Computed values

We ran r2SCAN+rVV10 on trigonal TlYBeBr$_{7}$ (P$\bar{3}$) and found that its mean atomic volume is 30.2 Å3/atom.

We ran DFT-r2SCAN on Lu3Tl5 (Cmcm) and found that its mean atomic volume is 25.5 Å3/atom.

We ran DFT-r2SCAN on orthorhombic CsBa$_{2}$InPa$_{2}$O$_{9}$ (Amm2) and found that its magnetization M is 0.00 Bohr magnetons per atom.

We ran DFT-r2SCAN on orthorhombic Cs$_{2}$HgCl$_{4}$ (Ama2) and found that its formation energy is -1.66 eV atom⁻¹.